Computed values

## pseudocubic Si3P4 [P-43m]
MACE-MPA-0 (machine-learned potential) results
polycrystalline P-wave velocity: 6.853 km s⁻¹
aggregate shear-wave velocity VS: 3.764 km s⁻¹
Debye temperature from elastic constants: 468.8 K

## AuZn3 [Pm-3m]
PET-OMat-S (machine-learned potential) results
polycrystalline P-wave velocity: 3.199 km s⁻¹
aggregate shear-wave velocity VS: 1.107 km s⁻¹
Debye temperature from elastic constants: 150.2 K

## PtAl7 [Fm-3m]
EAM (force field) results
polycrystalline P-wave velocity: 5.616 km s⁻¹
aggregate shear-wave velocity VS: 2.922 km s⁻¹
Debye temperature from elastic constants: 388.7 K

## tetragonal NaMnSe₂ [No. 119]
PBEsol results
polycrystalline P-wave velocity: 3.362 km s⁻¹
aggregate shear-wave velocity VS: 1.424 km s⁻¹
Debye temperature from elastic constants: 169.5 K

## cubic Nb₂MoIr [No. 225]
PET-OMAD-S (machine-learned potential) results
polycrystalline P-wave velocity: 5.185 km s⁻¹
aggregate shear-wave velocity VS: 2.428 km s⁻¹
Debye temperature from elastic constants: 322.7 K

## orthorhombic Hf₂ZrVN₄ [No. 47]
PBEsol results
polycrystalline P-wave velocity: 6.763 km s⁻¹
aggregate shear-wave velocity VS: 3.898 km s⁻¹
Debye temperature from elastic constants: 581.1 K

## orthorhombic Mg₃HfTi₂Zr₃Pd₃ [No. 35]
PBEsol results
remark: doubtful: it relaxed to a cell whose proportions differ from the given one's by over 8%
polycrystalline P-wave velocity: 4.605 km s⁻¹
aggregate shear-wave velocity VS: 2.423 km s⁻¹
Debye temperature from elastic constants: 304.4 K

## In2Ga2Sb3As [C2]
PET-MAD-S 1.6 (machine-learned potential) results
polycrystalline P-wave velocity: 3.862 km s⁻¹
aggregate shear-wave velocity VS: 2.179 km s⁻¹
Debye temperature from elastic constants: 232.0 K

## monoclinic GaAl₂AsP₂ [No. 8]
PBEsol results
polycrystalline P-wave velocity: 6.444 km s⁻¹
aggregate shear-wave velocity VS: 3.650 km s⁻¹
Debye temperature from elastic constants: 437.2 K

## orthorhombic InGa₅P₆ [No. 25]
PBEsol results
polycrystalline P-wave velocity: 5.825 km s⁻¹
aggregate shear-wave velocity VS: 3.357 km s⁻¹
Debye temperature from elastic constants: 402.8 K

## Fe2Pd [Fd-3m]
HSE06 results
remark: doubtful
polycrystalline P-wave velocity: 5.265 km s⁻¹
aggregate shear-wave velocity VS: 2.869 km s⁻¹
Debye temperature from elastic constants: 400.7 K

## monoclinic WNb₂C₃ [No. 8]
PBEsol results
polycrystalline P-wave velocity: 7.269 km s⁻¹
aggregate shear-wave velocity VS: 4.017 km s⁻¹
Debye temperature from elastic constants: 599.8 K